When Gd3MgH4 [P4/mmm] is calculated with DFT-r2SCAN (remark: the magnetic order is undecided), the net magnetization is 1.00 μB/atom. When Li2PdS2 [C2/m] is calculated with r²SCAN+rVV10, the net magnetization is 0.00 μB/atom. When YbCo6Ge6 [P6/mmm] is calculated with DFT-r2SCAN (remark: the magnetic order is undecided), the net magnetization is 0.03 μB/atom. When CuBe3 [P3m1] is calculated with DFT-PBE, the net magnetization is 0.00 μB/atom. When TlSbO2 [Imma] is calculated with HSE06+D3, the net magnetization is 0.00 μB/atom. When KNaOs2O6 [Imma] is calculated with DFT-r2SCAN, the net magnetization is 0.00 μB/atom. When KBa2Mn2Bi5 [Cmcm] is calculated with DFT-r2SCAN, the net magnetization is 0.00 μB/atom. When Au2Sn2Bi [P6_3/mmc] is calculated with DFT-r2SCAN, the net magnetization is 0.00 μB/atom. We ran r²SCANh on LuCuS2 [P3m1] and found that its net magnetization is 0.00 μB/atom. We ran DFT-r2SCAN on Os4Ir [R3m] and found that its net magnetization is 0.00 μB/atom. We ran DFT-r2SCAN on Na3LuSb2 [Pn-3m] and found that its net magnetization is 0.00 μB/atom. When chalcopyrite ZnSnN2 [I-42d] is calculated with DFT-r2SCAN, the net magnetization is 0.00 μB/atom. We ran r²SCAN+U+rVV10 on AgMnCl3 [C2/m] and found that its net magnetization is 0.00 μB/atom. We ran DFT-PBE on Ba2TmTaO6 [Fm-3m] (remark: 4f moments left out) and found that its net magnetization is 0.00 μB/atom. We ran DFT-r2SCAN on NaSH [P2_1/m] and found that its net magnetization is 0.00 μB/atom. We ran DFT-PBE on LiTaOsSi [F-43m] and found that its net magnetization is 0.00 μB/atom.